DFT-LDA gives rubidium telluride (No. 194) (at 6 GPa) (remark: without LO-TO splitting) a highest optical phonon frequency at Γ of 153 cm-1.